With mBEEF, we obtain for hexagonal SnLiN [No. 186] a volume of 14.9 Å³/atom. With vdW-DF3-opt1, we obtain for tetragonal Mg4CsPAs2 [No. 123] a volume of 25.6 Å³/atom.